Simulation summary

| compound | space group | system | theory | remark | result |
|---|---|---|---|---|---|
| diamond cubic Si | Fd-3m | Zn–F defect pair (Zn_{Si}–Fᵢ), charge -1, C1 symmetry, atom: the defect's F, with 1 Si and 1 Zn as neighbours | r2SCAN meta-GGA | - | on-site force constant along the stiffest axis (all other atoms fixed) 31.8 eV/Å²; middle eigenvalue of the on-site force-constant matrix with all other atoms held fixed 1.23 eV/Å²; on-site force constant along the softest direction (all other atoms fixed) 0.64 eV/Å² |
| Ni(CH3N(CH2)CH2CH(CH3)O)(dmap) adsorbed on Ni-terminated δ-Ni2Si(100) (axes b < a < c) | - | dmap: 1-dimethylamino-2-propoxide | rev-vdW-DF2 | this method missed its lab check | ΔE_form, energy zero set by solid Ni and CH₄, NH₃, H₂O and H₂ gases 6.90 eV |
| La-doped wurtzite GaN with La on 16.7% of cation sites | - | (0001) film, ε_xx = ε_yy = 0%, single SQS cell (Ga₄₀La₈N₄₈), single ferroelectric domain | r2SCAN meta-GGA | not checked against measurements | e33 0.85 C/m2; e31 -0.49 C/m2; e15 -0.43 C/m2; effective piezoelectric stress coefficient e31,f of a clamped film -0.79 C/m2 |
| amorphous 1:4:1 indium-gallium-zinc oxide | - | Ga atom (bonded to 6 O; 3.71 Å from the defect) at interstitial H (charge -1; as H on metal; nearest metals Ga at 1.6 Å, Ga at 2.9 Å, Ga at 3.1 Å, In at 3.2 Å and In at 3.2 Å) | r2SCAN meta-GGA | not checked against measurements; a learned potential made the glass; usually not the lowest form at this charge; includes a lasting rearrangement of the glass; without the cell's charged background, about 0.2 eV higher per unit of positive charge; with the core hole its sign may differ | initial-state chemical shift of the Ga 1s binding energy from its mean in the defect-free film -0.04 eV; Ga 1s binding energy shift without final-state effects, relative to the same atom in the absence of the defect -0.07 eV |
| w-Al₀.₇₅Sc₀.₂₅N:(Be,O) with Be substituting 4.17% of cations and O substituting 4.17% of anions | - | zero external stress, single Al₃₄Sc₁₂Be₂N₄₆O₂ SQS cell, lowest-lying free (unconstrained) switching path found, 48-f.u. cell | r²SCAN+rVV10 | not checked against measurements | ferroelectric switching energy barrier 65.4 meV per formula unit |
| SiH(SiH₃)₂-H + HOCl reaction (aqueous Si-H oxidation, cluster model of Si) | - | one-step oxidation pathway at c_etchant = 1 M, model with 3 additional explicit H₂O | DLPNO-CCSD(T)/CBS//B3LYP-D4 plus ωB97M-V/SMD solvation | this method missed its lab check; the change with temperature is unreliable; B3LYP-D4 and ωB97M-V disagree, so the saddle may be misplaced | base-10 logarithm of the per-bond Eyring rate in s⁻¹ at 80 °C and an etchant concentration of 1 mol L⁻¹ -8.0 |
| hydroxylated m-HfO₂(-111) with 2.3 terminal and 2.3 bridging OH groups per nm² | - | band of the bend of OH bonded to two Hf (the highest in wavenumber of 5 such; one mode per cell) at the reacting site after the step O-H* + HfI4 → O-HfI3* + HI, simulation cell of 1.3 nm² | DFT (PBEsol) | not checked against measurements; the product may have lower forms; rough, from few k-points | total in-plane IR intensity per cell (both components added) 160 km/mol |
| Al₂O₃ (amorphous, 7.2 OH/nm²) with the adsorbate from O-H* + Ru(PhEt)(Et-chd) → O-Ru(PhEt)(Et-chd·H)* | - | reaction Ru(PhEt)(Et-chd·H)* + H2 → RuH(PhEt)* + Et-chd·H2, supercell area of 1.11 nm² | r²SCAN+rVV10 | one patch of a glass that a learned potential made; the slab has a lower form | d_Ru-H (new bond, product state) 1.60 angstrom |
| the reaction CNH* → NH* + C* on Si-terminated C49-TiSi2(021) (axes a < c < b) | - | - | optB88-vdW//rev-vdW-DF2 | the same calculation in rev-vdW-DF2 missed its lab check | reaction barrier measured from the adsorbed reactant 0.67 eV |
| amorphous TiO2 with 4.1 OH per nm² | - | tricarbonyl(trimethylenemethane)ruthenium adsorbed on a full inhibitor layer of 3-hexyne (bound by hexyne + H* → C6H11*; 2.7 per nm²), less one molecule per cell,, 1.46 nm² cell, gas at 10 Pa | transition-state theory on rev-vdW-DF2//r²SCAN+rVV10 | not checked against measurements; one patch of a glass that a learned potential made; with estimated vibrations | log10 θ_eq of the intact molecule at 250 °C, neglecting reactions -8.9 |
| LiRhGa₂ | Fm-3m | after r2SCAN structural relaxation | HSE06 hybrid DFT | - | ρ₀λ product (constant mean free path approximation) 8.21 ×10⁻¹⁶ Ω m² |
| α-quartz SiO2 | P3221 | F on O's site next to Mg on Si's site, charge 0, spin 1/2, about C1 symmetry, nucleus: O with 1 Si at 1.56 Å and 1 Mg at 1.82 Å, 3.16 Å from the atom with the most spin | HSE06 hybrid DFT | HSE06, which gave the structure, may spread the hole too far | ¹⁷O HFC principal value A_ii (lowest in magnitude) 3.83 MHz; principal component of A(¹⁷O) with the second-largest magnitude 3.99 MHz; ¹⁷O HFC principal value A_ii (greatest in magnitude) -12.9 MHz; core-polarisation term of the isotropic ¹⁷O HFCC 4.59 MHz |
| Mo(110), with half a layer of O in threefold hollows (2×1), after adsorbing 3.6 Cl per nm² | - | removal of one surface atom as MoO2Cl2(g), 1.12 nm² cell | rev-vdW-DF2//r²SCAN+rVV10 | not checked against measurements; a rebuilt layer, which a real surface needn't reach; an upper bound | energy of removal at the most favourable site found, using surface ligands where any are needed 7.05 eV |
| Ga-doped wurtzite Al₀.₇₅Sc₀.₂₅N with Ga on 8.33% of cation sites | - | (0001) film, ε_xx = ε_yy = -1%, single SQS cell (Al₃₂Sc₁₂Ga₄N₄₈) | DFT (PBEsol) | the same calculation in r2SCAN+rVV10 missed its lab check | high-frequency dielectric constant perpendicular to the c axis 5.28; high-frequency relative permittivity ε_∞ along c 5.54 |
| amorphous In-Ga oxide (In:Ga = 1:1) | - | O atom (bonded to 2 In and 2 Ga; 3.17 Å from the defect) at an O vacancy (charge 0; the missing O was bonded to 3 In and 1 Ga; nearest metals Ga at 1.8 Å, In at 1.8 Å, In at 2.2 Å, In at 2.5 Å and Ga at 3.3 Å) | HSE06 on r²SCAN geometries | such values missed their lab check; a learned potential made the glass | ¹⁷O QCC (C_Q) -1.96 MHz |
| In-doped wurtzite AlN with In on 50% of cation sites | - | zero stress, single Al₂₄In₂₄N₄₈ SQS, monodomain state | r²SCAN+rVV10 | not checked against measurements | e33 1.33 C/m2; e31 -0.59 C/m2; e15 -0.41 C/m2; effective piezoelectric stress coefficient e31,f of a clamped film -1.05 C/m2 |
| thermal ALD of Ru on Ru(0001) from Ru(EtCp)(dmpd), then chd | - | doses: 10 Pa for 2 s then 100 Pa for 10 s, with 5 s purges, chd: 1,3-cyclohexadiene, dmpd: 2,4-dimethylpentadienyl | a mean-field microkinetic model on RPBE//rev-vdW-DF2 (worse than guessing on published processes) | this model missed its lab check; the model has no sink for the precursor's carbon, so any that stays limits growth; no growth of Ru; that may be false, as this functional puts deposition too far uphill | net areal density of Ru atoms added per cycle at 100 °C 0.00 atoms/nm² |
| amorphous In-Ga-O with In:Ga = 3:1 | - | O atom (bonded to 3 In; 3.58 Å from the defect) at an O vacancy holding one H (charge -1; as H on metal; the missing O was bonded to 3 In and 1 Ga; nearest metals Ga at 1.6 Å, In at 2.3 Å, In at 2.6 Å, In at 3.0 Å and In at 3.6 Å) | r2SCAN meta-GGA | not checked against measurements; a learned potential made the glass; it may ionize in a larger cell; metals trap two of the electrons, and in HSE06 such forms are almost never as stable as charge +1; without the cell's charged background, about 0.2 eV higher per unit of positive charge; with the core hole its sign may differ | initial-state chemical shift of the O 1s binding energy from its mean in the defect-free film 0.19 eV; O 1s binding energy shift without final-state effects, relative to the same atom in the absence of the defect 0.12 eV |
| uncovered (111) face of copper | - | surface Cu atom (bonded to 9 Cu, and to C of the adsorbate; level with the adsorbate-free surface's top heavy atom) beside intact adsorbed HCHO, coverage = 1.14/nm2 | r²SCAN on r²SCAN+rVV10 geometries | - | ground-state Bader charge of Cu 0.08 e; atoms-in-molecules (AIM) charge on Cu with the core vacancy present and its charge counted 0.54 e |
| a-SiC:H (42 at.% H, Si₄₀C₄₄H₆₀) | - | reaction Si-H + HF → Si-F + H2 of one molecule with one Si-H bond, at one 1.5 Å bond picked for a low product, with the attacked Si bonded to 1 H and 3 C, and the leaving H to 1 Si, before the molecule comes | r²SCAN+rVV10 | the glass is a bond-switching model | QTAIM charge of the attacked Si center 2.72 e; Bader charge on the leaving H atom -0.68 e |
| IrAl | Pm-3m | off-center O on the Ir site | r²SCAN + defect scattering theory | not checked against measurements; spin-orbit coupling would change it | residual resistivity per atomic percent in the dilute limit 22.3 μΩ cm per at.% |
| vacant O site near the interface of the Hf₀.₅Zr₀.₅O₂/SiO₂ stack on the (001) face of Si | - | 1.8 Å into the amorphous Hf0.5Zr0.5O2 from interface 3, the second interface of SiO2 with Hf0.5Zr0.5O2, at a site bonded to 1 Hf + 1 Si | r2SCAN meta-GGA | one site in one model; a metastable level in HSE06; not converged with the cell's size; a lower structure may be missing; the same calculation in HSE06 missed its lab check | ε(+2/+1) − E_VBM, Si 0.44 eV |
| Re | P6₃/mmc | (0001) intrinsic stacking fault with ...ABABCBCB... stacking, 2% in-plane biaxial compression | r2SCAN meta-GGA | rough | expansion normal to the fault plane 0.00 angstrom |
| wz-CoO(0001) with 5.7 bridging OH nm⁻², as a model of the native oxide on cobalt | - | reaction HfCl4 → HfCl3* + Cl* at a full inhibitor layer of butanethiol (bound by BuSH + OH* → C4H9S* + H2O; 5.7 per nm²), at a gas pressure of 10 Pa, in a 1.40 nm² simulation cell | transition-state theory on r²SCAN+rVV10 | not checked against measurements; a structure isn't fully relaxed; from a constrained structure, not a true saddle; with estimated vibrations | log10 of the first-order pre-exponential factor for reaction of the adsorbed species in s⁻¹ at 250 °C 11.7; log10 k_fwd (k_fwd in s⁻¹, adsorbed reactant) at 250 °C -18.1 |